Within r²SCAN+rVV10, NpRbS$_2$ (P6$_3$/mmc) is found to have a valence band effective density of states N$_v$ at room temperature of 7.6e+19 per cm³, a valence-band separation E$_{v1}$ − E$_{v2}$ within the VBM spin channel of 0.00 eV and a splitting between the highest spin-up and highest spin-down valence states of 2.36 eV.
Within r²SCAN+rVV10, PaHICl (R3m) is found to have a zz component of the H electric-field-gradient tensor in its principal axis system of -0.44 ×10²¹ V/m², an asymmetry parameter of the electric field gradient at H of 0.00, a size of the H NMR quadrupolar coupling C$_Q$ of 0.031 MHz, a max. NQR freq. (H) of 0.023 MHz, a zz component of the I electric-field-gradient tensor in its principal axis system of 6.73 ×10²¹ V/m² and an asymmetry parameter of the electric field gradient at I of 0.00.
Within r2SCAN, Al$_3$BaSi (I4mm) is found to have an elastic modulus c$_{11}$ of 88.8 GPa, an elastic modulus c$_{12}$ of 34.9 GPa, an elastic modulus c$_{13}$ of 45.8 GPa, an elastic modulus c$_{33}$ of 97.9 GPa, an elastic modulus c$_{44}$ of 59.3 GPa and an elastic modulus c$_{66}$ of 43.3 GPa.
CeTlNaCl$_6$ (P$\bar{3}$1c) was studied in r²SCAN+rVV10, where its volume equals 31.0 A^3/atom.
Within r2SCAN, TiInSe$_2$ (P$\bar{6}$m2) is found to have a saturation magnetization of 0.067 T and a spin polarization at E$_F$ of 66 %.
Within r²SCAN+U shifted to the HSE06 gap, ScGa2MoO6 (C2/c) is found to have a refractive index at 589 nm nearly normal to the bc plane of 2.02, a refractive index n along [010] at λ = 589 nm of 2.08 and a principal refractive index at 589 nm (axis inclined 3° to c) of 2.11.
Within r2SCAN, rhombohedral ErMo6Se8 (No. 148) is found to have an Er 5d orbital occupancy per atom of 1.7, a Mo 4d orbital occupancy per atom of 5.2, a Mo 4d-band center vs. E$_F$ (occupied states) of -2.47 eV, a Se 4p orbital occupancy per atom of 4.4 and a Se 4p-band center vs. E$_F$ (occupied states) of -3.59 eV.
Y4NiTe2Se (P2/m) was studied in r²SCAN+rVV10, where its unscreened Drude plasma energy equals 2.36 eV, its minimum unscreened ħω_p over polarizations equals 1.98 eV, its lowest bulk plasmon energy equals 15.43 eV, its fraction of incident sunlight absorbed by an opaque specimen equals 61 %, its visible light transmittance of a 10 nm film equals 51 % and its hyperbolic window width equals 0.00 eV.
AgRh$_2$Mg$_6$ (P$\bar{3}$m1) was studied in r2SCAN, where its B$_0$ equals 77 GPa.
Within r²SCAN shifted to the HSE06 gap, Zn$_2$Rb$_3$Cs$_3$O$_5$ (Cm) is found to have a principal refractive index at 589 nm (axis inclined 33° to c) of 1.80, a refractive index n along [010] at λ = 589 nm of 1.87 and a 589 nm refractive index along an indicatrix axis inclined at 38° to a of 1.88.
In$_4$Mg$_7$Ca$_3$ (C2/m) was studied in r2SCAN, where its N_3d(E$_F$) of Ca in states/(eV·Ca atom) equals 0.47, its N_5s(E$_F$) of In in states/(eV·In atom) equals 0.022 and its N_5p(E$_F$) of In in states/(eV·In atom) equals 0.73.
Within r²SCAN+rVV10, Y$_8$CP$_3$Te$_4$ (R$\bar{3}$m) is found to have a Fermi-level DOS including spin-orbit effects of 0.35 per eV per atom.
Within r2SCAN, IrCa$_2$P$_2$ (C2/m) is found to have an elastic shear modulus of 41.5 GPa, an elastic modulus of 106 GPa, a Poisson coefficient of 0.28, a density ρ of 5.34 g/cc, a K of 78.4 GPa and a universal anisotropy of 0.54.
Ni$_6$CoNb (C2/m) was studied in r2SCAN, where its size of the Co NMR quadrupolar coupling C$_Q$ equals 46.8 MHz and its max. NQR freq. (Co) equals 9.97 MHz.
Within r2SCAN, Y$_6$NSe$_3$S$_2$ (C2/m) is found to have a ρ × λ (worst axis) of 46.1 ×10⁻¹⁶ Ω m².
C$_{11}$H$_{16}$Cl$_2$HgN$_4$ (P$\bar{1}$) was studied in r²SCAN+rVV10, where its formation energy relative to the convex hull equals 217 meV atom⁻¹, its energy of cohesion equals 4.39 eV atom⁻¹, its density ρ equals 2.30 g/cc and its ΔH$_f$ (incl. SOC) equals -0.137 eV atom⁻¹.